According to HSE06, an arsenic dopant on a nitrogen site complexed with a manganese dopant on a gallium site (As(N)–Mn(Ga)) in wurtzite GaN [P63mc, #186] (charge -1, spin 5/2, about C3v symmetry, nucleus: Ga with 4 N at 1.95 to 1.96 Å, 4.64 Å from the atom with the most spin) has a ⁶⁹Ga quadrupole coupling constant of 1.88 MHz, a quadrupolar asymmetry parameter η_Q of 0.00, a net unpaired spin inside the atomic Voronoi polyhedron of 0.011 electrons, a s-projected spin magnetization within the atom's PAW sphere of 0.005 electrons and a l = 1 component of the spin population in the atom's PAW sphere of 0.006 electrons.